Computed values

We ran r²SCAN+rVV10 on the reaction O-H* + RuCpEt(CO)2 → O-RuEt(CO)2* + CpH (RuCpEt(CO)2 = dicarbonyl(cyclopentadienyl)(ethyl)ruthenium) at a full inhibitor layer of acetic acid (bound by AcOH + OH* → C2H3O2* + H2O; 3.4 per nm²), less one molecule per cell, on a-SiO2 (4.1 OH/nm²) (supercell area of 1.45 nm²) (remark: one patch of a glass that a learned potential made; the slab has a lower form) and found that its Bader charge on the reacting O atom in the transition state is -1.46 e, its Bader charge on the reacting H atom in the transition state is 0.48 e, its Bader charge on the reacting Ru atom in the transition state is 1.05 e and its Bader charge on the reacting C atom in the transition state is -0.21 e. When HfCl4 adsorbed on a full inhibitor layer of phenylphosphonic acid (bound by PhPO3H2 → PC6H6O3* + ½ H2; 4.7 per nm²) on bare Cu(111) surface (supercell area of 1.48 nm²) is calculated with r²SCAN+rVV10 (remark: not checked against measurements), the E_ads of the molecule (negative = bound) is -0.44 eV. When H2 adsorbed on Si(100)-(2×1), with one H on each dimer atom, carrying the product of Ru(dmbd)(CO)3 → Ru(dmbd)(CO)2* + CO (supercell area of 1.18 nm²) is calculated with transition-state theory on ωB97M-V//r²SCAN+rVV10 (remark: not checked against measurements), the Arrhenius desorption activation energy of the intact molecule at 250 °C is 0.02 eV, the log10(k_des/s⁻¹) for molecular desorption at 150 °C is 12.3, the log10(k_des/s⁻¹) for molecular desorption at 250 °C is 12.4, the log10(k_des/s⁻¹) for molecular desorption at 350 °C is 12.4 and the log10(k_des/s⁻¹) for molecular desorption at 450 °C is 12.4. When tricarbonyl(trimethylenemethane)ruthenium adsorbed on a full inhibitor layer of (dimethylamino)trimethylsilane (bound by SiMe3(NMe2) + H* → SiC3H9* + C2H7N; 2.3 per nm²) on hydroxylated rutile SnO2(110), with 4.7 terminal OH and 4.7 bridging OH per nm² (1.29 nm² cell, gas at 10 Pa) is calculated with transition-state theory on rev-vdW-DF2//r²SCAN+rVV10 (remark: not checked against measurements; sensitive to the slab's thickness; with estimated vibrations), the log10 of the equilibrium site occupancy (fraction of sites) by the intact molecule at 250 °C, neglecting reactions is -11.2. We ran rev-vdW-DF2//r²SCAN+rVV10 on the reaction O-H* + HfCl4 → O-HfCl3* + HCl at a full inhibitor layer of pinacolborane (bound by HBpin + H* → BC6H12O2* + H2; 3.3 per nm²), less one molecule per cell, on a-HfO2 (6.7 OH/nm²) (supercell area of 1.19 nm²) (remark: not checked against measurements; one patch of a glass that a learned potential made; the top may be a constrained point on the way into the layer) and found that its apparent activation energy relative to the separated reactants is -0.25 eV and its TS energy on the inhibited surface relative to that on the uninhibited surface, each at its best site is 1.06 eV. We ran r²SCAN+rVV10 on the reaction [C4H9S]* + ZnEt2 → Et* + [C4H9S]ZnEt (ZnEt2 = diethylzinc) at a full inhibitor layer of butanethiol (bound by BuSH → C4H9S* + ½ H2; 5.6 per nm²), less one molecule per cell, on bare TiN(100) (1.78 nm² cell) (remark: not checked against measurements; the reference layer relaxed to a lower form) and found that its apparent activation energy relative to the separated reactants is 0.28 eV, its ΔE‡ (from the adsorbed state) is 0.79 eV, its reaction energy before product desorption, relative to the separated reactants is 0.12 eV and its overall reaction energy, separated reactants to separated products is 1.03 eV. When MoO2Cl2 adsorbed on a full inhibitor layer of butanal (bound by butanal → C4H7O* + ½ H2; 3.8 per nm²) on bare Ru(0001) surface (supercell area of 1.57 nm²) is calculated with r²SCAN+rVV10 (remark: not checked against measurements), the E_ads of the molecule (negative = bound) is -1.52 eV. When the reaction O-H* + Ru(tmm)(CO)3 → O-Ru(CO)3(tmm·H)* (Ru(tmm)(CO)3 = tricarbonyl(trimethylenemethane)ruthenium) at a full inhibitor layer of butylphosphonic acid (bound by BuPO3H2 → PC4H10O3* + H*; 2.8 per nm²) on wurtzite CoO(0001) with 5.7 bridging OH per nm² (a model of cobalt's native oxide) (1.40 nm² cell) is calculated with optB88-vdW//r²SCAN+rVV10 (remark: not checked against measurements; a higher saddle may lie on the way; a surface atom is drawn up, over an unknown barrier; an unconfirmed saddle; other bonds change too; the true top may be higher; this method nearly closes the oxide's gap), the apparent activation energy relative to the separated reactants is -0.15 eV, the ΔE‡ (from the adsorbed state) is 0.71 eV and the TS energy on the inhibited surface relative to that on the uninhibited surface, each at its best site is -0.31 eV. We ran r²SCAN+rVV10 on H2 adsorbed on Cu2O(100) with 5.6 bridging OH per nm² (a model of copper's native oxide), carrying the product of O-H* + MoF6 → O-MoF5* + HF (supercell area of 1.43 nm²) (remark: the precursor's own reaction is doubtful) and found that its nearest-neighbor distance from the molecule's H to surface O is 2.68 angstrom and its net Bader charge of the adsorbed molecule is 0.00 e. When the reaction MoCl5 → MoCl4* + Cl* at a full inhibitor layer of butanal (bound by butanal → C4H7O* + ½ H2; 6.1 per nm²) on bare Co(0001) (1.47 nm² cell) is calculated with r²SCAN+rVV10 (remark: an unconfirmed saddle; the inhibitors move aside, over an unknown barrier), the Bader charge on the reacting Co atom in the transition state is 0.15 e, the Bader charge on the reacting Mo atom in the transition state is 1.81 e and the Bader charge on the reacting Cl atom in the transition state is -0.68 e. When the reaction Si-H* + MoF6 → Si-F* + MoHF5 on β-Si3N4(0001) (surface groups per nm²: 6.0 Si-H, 6.0 NH) (supercell area of 1.50 nm²) is calculated with HSE06-D3(BJ)//r²SCAN+rVV10 (remark: r2SCAN+rVV10 missed its lab check on barriers), the apparent activation energy relative to the separated reactants is 0.39 eV. When the reaction Si-H* + Hf(OtBu)4 → Si-OtBu* + HfH(OtBu)3 (Hf(OtBu)4 = tetrakis(tert-butoxo)hafnium) on H/4H-SiC(0001) (one H on every first-layer Si) (supercell area of 1.56 nm²) is calculated with optB88-vdW//r²SCAN+rVV10 (remark: not checked against measurements; on the hexagonally stacked one of this polytype's two terraces), the reaction energy before product desorption, relative to the separated reactants is -0.30 eV, the overall reaction energy, separated reactants to separated products is 0.64 eV and the energy of desorption of the volatile product is 0.94 eV. We ran optB88-vdW//r²SCAN+rVV10 on the reaction Ru(EtCp)(NC4H4) → Ru(EtCp)* + NC4H4* (Ru(EtCp)(NC4H4) = (ethylcyclopentadienyl)(pyrrolyl)ruthenium) on bare Pt(111) surface (supercell area of 1.07 nm²) (remark: r2SCAN+rVV10 missed its lab check on barriers; its electronic state is in doubt) and found that its apparent activation energy relative to the separated reactants is -1.44 eV. When the reaction Hf(NMe2)4 → Hf(NMe2)3* + NMe2* (Hf(NMe2)4 = tetrakis(dimethylamido)hafnium) at a full inhibitor layer of 1-octanethiol (bound by OctSH → C8H17S* + ½ H2; 6.1 per nm²) on bare W(110) (1.48 nm² cell, gas at 10 Pa) is calculated with transition-state theory on rev-vdW-DF2//r²SCAN+rVV10 (remark: not checked against measurements; from a constrained structure, not a true saddle; the inhibitors move aside, over an unknown barrier; with estimated vibrations), the log10 of the rate constant from the adsorbed state in s⁻¹ at 250 °C is -139.4. We ran optB88-vdW//r²SCAN+rVV10 on H2 adsorbed on hydroxylated monoclinic ZrO2(-111), with 4.5 bridging OH per nm², carrying the product of Ru(chd)(CO)3 → Ru(chd)(CO)2* + CO (supercell area of 1.33 nm²) (remark: not checked against measurements) and found that its E_ads of the molecule (negative = bound) is -0.13 eV. When MoCl5 adsorbed on a full inhibitor layer of ethanol (bound by EtOH + OH* → C2H5O* + H2O; 4.7 per nm²), less one molecule per cell, on a-Ta2O5 (4.7 OH/nm²) (supercell area of 1.27 nm²) is calculated with transition-state theory on optB88-vdW//r²SCAN+rVV10 (remark: not checked against measurements; it binds more strongly between the inhibitors; one patch of a glass that a learned potential made; rates may be too high at low temperature; the slab has a lower form; with estimated vibrations), the log10(k_des/s⁻¹) for molecular desorption at 250 °C is 5.2, the log10(k_des/s⁻¹) for molecular desorption at 400 °C is 7.7 and the log10(k_des/s⁻¹) for molecular desorption at 550 °C is 9.3.